DFT results

transition-state theory on rev-vdW-DF2//r2SCAN+rVV10 gives the reaction [C6H6N]* + ZrCl4 → Cl* + [C6H6N]ZrCl3 at a full inhibitor layer of aniline (bound by aniline + OH* → C6H6N* + H2O; 4.2 per nm²), less one molecule per cell, on a-HfO₂ (6.7 OH/nm²) (1.19 nm² supercell, gas pressure 10 Pa) (remark: not checked against measurements; from a constrained structure, not a true saddle; one patch of a glass that a learned potential made; the constraint may raise the top; the products lie above the transition state; with estimated vibrations) a log10 of the forward rate constant from the adsorbed state (s⁻¹) at 250 °C of 1.4.

transition-state theory on ωB97M-V//r2SCAN+rVV10 predicts that the reaction HfCl4 → HfCl3* + Cl* (opening one of the surface's Si-O bonds) on α-cristobalite SiO2(101) with 4.9 OCH3 per nm² (1.63 nm² cell, gas at 10 Pa) (remark: r2SCAN+rVV10 missed its lab check on sticking probabilities; a higher saddle may lie on the way; with estimated vibrations) has a log10 of the forward rate constant from the adsorbed state (s⁻¹) at 250 °C of -5.1.

transition-state theory on rev-vdW-DF2//r2SCAN+rVV10 predicts that the reaction Ru(tmm)(CO)3 → Ru(tmm)(CO)2* + CO* (Ru(tmm)(CO)3 = tricarbonyl(trimethylenemethane)ruthenium) at a full inhibitor layer of 1,3-dimethylimidazol-2-ylidene (bound by IMe → C5H7N2* + ½ H2; 3.4 per nm²) on clean Cu(111) (1.48 nm² supercell, gas pressure 10 Pa) (remark: not checked against measurements; an unconfirmed saddle; with estimated vibrations) has a log10 of the forward rate constant from the adsorbed state (s⁻¹) at 250 °C of -3.6, a log10 of the back-reaction rate constant in s⁻¹ at 250 °C of -1.4 and a log10 of the reaction probability at 250 °C of -18.7.

transition-state theory on optB88-vdW//r2SCAN+rVV10 gives the reaction Ru(tmm)(CO)3 → Ru(tmm)(CO)2* + CO* (Ru(tmm)(CO)3 = tricarbonyl(trimethylenemethane)ruthenium) at a full inhibitor layer of 1,3-diisopropylimidazol-2-ylidene (bound by IiPr → C9H15N2* + ½ H2; 1.9 per nm²), less one molecule per cell, on clean Ru(0001) (1.57 nm² supercell, gas pressure 10 Pa) (remark: not checked against measurements; a higher saddle may lie on the way; with estimated vibrations) a log10 of the forward rate constant from the adsorbed state (s⁻¹) at 250 °C of 12.5.

transition-state theory on rev-vdW-DF2//r2SCAN+rVV10 predicts that the reaction AlEt3 → AlEt2* + Et* (AlEt3 = triethylaluminium) at a full inhibitor layer of aniline (bound by aniline → C6H6N* + ½ H2; 2.7 per nm²) on clean W(110) (1.48 nm² supercell, gas pressure 10 Pa) (remark: not checked against measurements; an unconfirmed saddle; with estimated vibrations) has a log10 of the forward rate constant from the adsorbed state (s⁻¹) at 250 °C of -9.3.